DFT results

GdV₂O₄ in No. 70 by r2SCAN+U → volume 11.5 Å³ per atom
Ga₂Se₅ in No. 18 by r2SCAN+rVV10 → volume 25.5 Å³ per atom